First-principles data

At the r2SCAN meta-GGA level, an H atom (neighbours Zn at 1.82 Å (which has 3 O), In at 1.88 Å (3 O); nearest O at 2.48 and 2.75 Å) at an O vacancy with one H 2.7 Å away (charge 0; as H on metal; the missing O was bonded to 1 In, 1 Ga and 1 Zn; the metals nearest to the vacant site are In at 2.0 Å, Zn at 2.1 Å, Zn at 2.3 Å, Zn at 3.1 Å and In at 3.2 Å) in amorphous InGaZnO₄ (remark: a learned potential made the glass; the structure isn't a minimum in HSE06; it may ionize in a larger cell; this form is never the stable one in HSE06) shows a net s spin on the atom (in its PAW sphere) of 0.041 electrons.